Calculated properties

Hexanethiol adsorbed on amorphous Al2O3 with 7.2 OH per nm² (1.11 nm² cell) was studied in r2SCAN+rVV10 (remark: crowded by its periodic images; one patch of a glass that a learned potential made; the slab has a lower form), where its shortest distance from the molecule's S to the surface's Al equals 2.56 Å and its Q_Bader(adsorbate) equals 0.02 e.